Simulation summary

formula & symmetry & method & remark & result \\
\hline
Cu alloyed with Co (T = 900 K) & - & r2SCAN & - & segregation free energy at grain boundaries (ΔF$_{seg}$) -0.098 eV; strongest segregation energy -0.074 eV; ΔV per solute atom 0.419 Å3 \\
Pnma PdSi(011) on P6322 CaTa4O11(11-22) & - & r²SCAN+rVV10 & this method failed a lab check: work of separation & W$_{sep}$ 1.21 J/m2 \\
tetragonal TiAl$_3$(001) on top of tetragonal BaTiO$_3$(110) & - & r²SCAN+rVV10 & this method failed a lab check: work of separation & W$_{sep}$ 2.00 J/m2 \\
fcc Ag(111) on top of orthorhombic Sn$_2$S$_3$(101), fit 2 & - & r²SCAN+rVV10 & - & shortest interfacial contact distance 2.67 angstrom; interface dipole barrier 0.444 eV \\
(111) YTaN$_2$ surface & Pnma, #62 & r2SCAN & - & workfunction 3.16 eV \\
rhombohedral NaHF$_2$(01$\bar{1}$2) covered by rhombohedral NaLuS$_2$(0001) & - & r²SCAN+rVV10 with HSE06 band edges & - & VBO (NaLuS$_2$ relative to NaHF$_2$) 5.67 eV; CBO (NaLuS$_2$ relative to NaHF$_2$) -0.495 eV \\
La3Mg7Ga4 & C2/m & r2SCAN & - & net magnetization 0.00 μ_B/atom \\
Ni$_2$Pd$_{13}$ & P$\bar{1}$, #2 & r2SCAN & - & bulk modulus B$_0$ 181 GPa \\